Simulation summary

* Mg at the grain boundary of a Σ7 (321)[-111] symmetric tilt bicrystal of fcc Rh, GB solute coverage = 1.23 atoms nm⁻²: r2SCAN meta-GGA (remark: this method missed its lab check) segregation energy at the most stable site, relative to the most stable site in bulk Rh (negative = bound) -0.18 eV
* Be transport along the coincidence interface of Rh(111) with α-Al2O3(0001), Al-terminated, commensurate 3:1 interface supercell, rotated 30°, Al2O3 strained -2.2%/-2.2%: GGA-PBEsol (remark: the same calculation in r2SCAN missed its lab check; an idealized interface; the cell's two interfaces act on each other across the thin layer) E_seg relative to the most stable bulk Rh site (negative = bound) -1.67 eV